Q: What does hybrid DFT (HSE06) give for an interstitial Co atom (Co_i) in monoclinic HfO2 (P21/c) (spin state with total moment 1 μB for defect charge 0 and 0 μB for defect charge -1)?
A: The generalized coordinate change ΔQ, charge states 0/-1 is 2.75 amu^½ Å and the largest atom displacement on changing charge state, 0/-1 is 0.18 angstrom.